First-principles data

With HISS, we obtain for In2Ga5Sb7 [R3m] a theoretical largest spacing between adjacent energy levels near the Fermi level of 0.518 eV and a theoretical energy of the lowest unoccupied state relative to the highest occupied state of 0.518 eV.

Calculations on AlN [Fm-3m] with HISS yield a theoretical largest spacing between adjacent energy levels near the Fermi level of 6.957 eV and a theoretical energy of the lowest unoccupied state relative to the highest occupied state of 6.957 eV. Experimentally, AlN (2H, P63mc) has a band gap of 6.2 eV (300 K).

With HSE06+D3(BJ), we obtain for an Y dopant on a Sr site in SrBi2O4 [C2/m] (1 in 4) a theoretical largest spacing between adjacent energy levels near the Fermi level of 3.265 eV and a theoretical energy of the lowest unoccupied state relative to the highest occupied state of 0.000 eV.

Calculations on Cu substituting for Ni in BaCo3NiO8 [R-3m] (1 in 4) with r2SCAN meta-GGA yield a theoretical largest spacing between adjacent energy levels near the Fermi level of 0.205 eV.

Calculations on Cs2V5O13 [I4mm] with HSE06 hybrid DFT (remark: doubtful) yield a theoretical largest spacing between adjacent energy levels near the Fermi level of 2.212 eV.

With HSE06 hybrid DFT, we obtain for an As dopant on a Se site (next to 2 Hg and 2 Zn) in HgZn2SSe2 [Cm] (1 in 12) a theoretical largest spacing between adjacent energy levels near the Fermi level of 1.083 eV and a theoretical energy of the lowest unoccupied state relative to the highest occupied state of 0.000 eV.

Calculations on a Be dopant on a Mg site in MgAs2 [I4122] (1 in 16) with HSE03 yield a theoretical largest spacing between adjacent energy levels near the Fermi level of 1.376 eV and a theoretical energy of the lowest unoccupied state relative to the highest occupied state of 1.376 eV.

With TASK, we obtain for a Zn dopant on an In site (site 1 of 2) in ordered In0.75Al0.25As [P-4m2] (1 in 12) a theoretical largest spacing between adjacent energy levels near the Fermi level of 1.276 eV and a theoretical energy of the lowest unoccupied state relative to the highest occupied state of 0.000 eV.

Calculations on a K dopant on a Bi site (site 2 of 2) in rhombohedral barium bismuthate [R-3] (1 in 8) with HSE06 hybrid DFT yield a theoretical largest spacing between adjacent energy levels near the Fermi level of 0.836 eV and a theoretical energy of the lowest unoccupied state relative to the highest occupied state of 0.000 eV.

With HSE12s, we obtain for a S dopant on an I site in TlBr2I [P63/mmc] (1 in 8) (remark: doubtful: differences from other cells or methods may come from unequal k-meshes, smearings or other settings) a theoretical largest spacing between adjacent energy levels near the Fermi level of 1.719 eV and a theoretical energy of the lowest unoccupied state relative to the highest occupied state of 1.719 eV.

With r2SCAN+D3(BJ), we obtain for a S dopant on an O site (site 4 of 10) in BaTa6O16 [Amm2] (1 in 32) a theoretical largest spacing between adjacent energy levels near the Fermi level of 2.216 eV and a theoretical energy of the lowest unoccupied state relative to the highest occupied state of 2.216 eV.

Calculations on AuPSe4 [P-1] with optB88-vdW yield a theoretical largest spacing between adjacent energy levels near the Fermi level of 0.765 eV and a theoretical energy of the lowest unoccupied state relative to the highest occupied state of 0.765 eV.